| formula | symmetry | system | theory | remark | result |
|---|---|---|---|---|---|
| clean Ru(0001) | - | C atom (in C14H16Ru; bonded to 2 H and 2 C; one of 2 alike) of reacted Ru(EtCp)2 (split into C14H16Ru (on Ru) and 2 × H (on Ru)), surface coverage 0.99 nm⁻² | r2SCAN+rVV10 | other products may be lower | shortest bond length C-H 1.09 Å; longest bond length C-H 1.10 Å; shortest bond length C-C 1.49 Å; longest bond length C-C 1.53 Å; height above the adsorbate-free surface's top heavy atom 4.5 Å |
| rutile TiO2 supercell (8 formula units) with 1 Al substituting for Ti and 1 F for O | - | film orientation: (101), in-plane lattice: clamped to RuO2, space group: P1, configuration: lowest in energy found, axes: ideal rutile cell | r2SCAN+rVV10 | this method missed its lab check; for one orientation of the dopants; r2SCAN+rVV10 missed a lab check of how strain shifts anatase's soft mode; undoped rutile TiO2 comes out much too soft | soft-mode frequency along a 76 cm-1; soft-mode frequency along b 169 cm-1; soft-mode frequency along c 125 cm-1; soft-mode share of the ionic permittivity along a 0.12; soft-mode share of the ionic permittivity along b 0.17; soft-mode share of the ionic permittivity along c 0.58 |
| formation of [RuO2F(OH)(H2O)] and H2O from [RuO(OH)4] and HF in aqueous solution | - | - | r2SCAN-D4/SMD//B3LYP-D4 with 12 explicit outer waters | not checked against measurements, and ωB97M-V/SMD's mean absolute error on binding constants is 1.8 log units; a structure keeps a stray imaginary mode | log10 of the equilibrium constant at 25 °C -0.3 |
| a shorted capacitor of wurtzite Al0.67Sc0.33N (0001) between Pt(111) electrodes | - | 8 cation planes thick, ordered alloy with zigzag chains of the rarer cation, fcc Pt strained to fit the film, abrupt single-domain model, with 1/3 N removed and 1/3 O added for each outermost cation at its top interface, polarized toward the top interface, planes counted from the interface that the polarization points away from | r2SCAN+rVV10 | not checked against measurements | mean cation Bader charge in cation plane 1 2.23 e; mean cation Bader charge in cation plane 2 2.23 e; mean cation Bader charge in cation plane 3 2.23 e; mean cation Bader charge in cation plane 4 2.23 e; mean cation Bader charge in cation plane 5 2.23 e; mean cation Bader charge in cation plane 6 2.23 e |
| rocksalt (RS) Al0.75Sc0.25N supercell with 18.8 substitutional Mg atoms per 100 cation sites and 6.25 compensating vacancies per 100 N sites | - | fully relaxed, single Al27Sc12Mg9N45 SQS | r2SCAN+rVV10 | - | mean Bader charge of Al 2.51 e; mean Bader charge of Sc 1.88 e; mean Bader charge of Mg 1.69 e; mean Bader charge of N -2.35 e |
| reaction Cu(hfac)* + H* → Cu* + Hhfac* on Cu(111) | - | Hhfac: hexafluoroacetylacetone (enol), hfac: hexafluoroacetylacetonate | rev-vdW-DF2 | the saddle has no imaginary mode on a rigid slab; the saddle is only one stage's, and another may be higher; DFT didn't follow the whole path | Cu-O distance in the transition state (breaking bond) 3.36 Å; O-H distance in the transition state (forming bond) 0.98 Å; net Bader charge on the adsorbate in the transition state -0.77 e; zero-point correction to the forward barrier 0.06 eV |
| NHN adsorbed on Ni(111) | - | - | rev-vdW-DF2 | this method missed its lab check | formation energy (against NH3(g) and H2(g)) 1.71 eV |
| gas-phase reaction BHMe2 → BHMe + Me | - | - | a collision-limit estimate on ωB97M-V//PBE0-D3(BJ) | not checked against measurements | log10 of an upper bound on the high-pressure rate constant in s⁻¹ (200 °C) -30.8; log10 of an upper bound on the high-pressure rate constant in s⁻¹ (300 °C) -22.2; log10 of an upper bound on the high-pressure rate constant in s⁻¹ (400 °C) -16.2 |
| IGZO | P2/m | F_i center, Ga and Zn ordered in rows, charge 0, spin 1/2, about Cs symmetry, nucleus: O with 1 Ga at 1.90 Å and 2 Zn at 1.99 Å, 2.22 Å from the atom with the most spin | r2SCAN on HSE06 geometries | in a test radical the isotropic part was over 25% off the all-electron value | isotropic ¹⁷O hyperfine coupling a -79.9 MHz; axial ¹⁷O hyperfine coupling b (A∥ = a + 2b) -65.6 MHz |
| free pair of neutral gallium and tin atoms | - | lowest potential curve found, separated-atom asymptote set to zero | scalar-relativistic LDA | not checked against measurements | interaction energy (0.7 Å apart) 723.9 eV; interaction energy (0.8 Å apart) 445.2 eV; interaction energy (0.9 Å apart) 275.2 eV; interaction energy (1 Å apart) 168.9 eV; interaction energy (1.1 Å apart) 104.3 eV; interaction energy (1.2 Å apart) 65.22 eV |
| gallium phosphide | F-43m | stretched along [111], otherwise unconstrained | PBEsol | - | true tensile stress (at 15% tensile strain) 16.0 GPa; true tensile stress (at 16% tensile strain) 16.1 GPa; true tensile stress (at 17.5% tensile strain) 15.9 GPa; true tensile stress (at 20% tensile strain) 14.6 GPa |
| rhodium(III) bromide | C2/m | - | rev-vdW-DF2 | has imaginary modes | highest phonon frequency, without LO-TO splitting 251 cm-1; zero-point energy 0.027 eV/atom; vibrational entropy at 298 K per mole of formula units 150.1 J/(mol K) |
| outward diffusive transport of H at the mixed Ni–Si termination of NiSi(111) | - | axes b < a < c, 1.3 H atoms/nm², from its most stable site up to 2.15 Å deep to that on the surface | RPBE on rescaled rev-vdW-DF2 geometries | not checked against measurements; a lower route may have been missed | overall barrier (without zero-point energy) 0.00 eV |
| gas-phase DEA reaction AsH2(SH) + e⁻ → AsH(SH)⁻ + H | - | - | CCSD(T)//ωB97X-D3(BJ) | not checked against measurements | thermochemical threshold energy at 0 K 1.49 eV |
| 4H-silicon carbide | - | Al_C center, at the 2b Wyckoff position with 4 Si nearest neighbours, average distance 1.88 Å | r2SCAN with HSE06 band edges | a charge may not be stable; an unsure finite-size correction; the host's gap may be too narrow; this method missed its lab check | transition level above valence band (+5/+4) 0.11 eV; transition level below conduction band (+5/+4) 3.03 eV |
| Si impurity at the Sigma 11 (113) symmetric tilt boundary about [1-10] in fcc Ir | - | ground-state solute position, one solute per 0.86 nm² of boundary | r2SCAN | - | shortest Si-Ir distance from the solute 2.44 Å; Bader charge of the Si solute 1.14 e; Voronoi volume of the Si solute 14.1 Å³ |